Calculated properties

| Crystal | Symmetry | Theory | Result |
|---|---|---|---|
| Sr$_{3}$Au$_{4}$Bi$_{2}$ | C2/m | r2SCAN+rVV10 | average atomic basin volume of strontium from Bader analysis 19.6 Å^3; average atomic basin volume of gold from Bader analysis 30.0 Å^3; average atomic basin volume of bismuth from Bader analysis 35.4 Å^3 |
| RhCuSn$_{4}$ | I4/mcm | r²SCAN | rhodium 4d occupation number per atom 8.5; E$_{F}$-referenced center of mass of the occupied Rh 4d partial DOS -3.13 eV; copper 3d occupation number per atom 9.8; E$_{F}$-referenced center of mass of the occupied Cu 3d partial DOS -3.24 eV; tin 5s occupation number per atom 1.5; E$_{F}$-referenced center of mass of the occupied Sn 5s partial DOS -7.51 eV |